DFT results

r²SCAN gives the Zr-Mn-Pd compound ZrMn$_2$Pd$_9$ (P4/mmm) ([100] axis strained by +2.4%, remaining dimensions unchanged) a magnetic moment per atom of 0.77 μ_B/atom.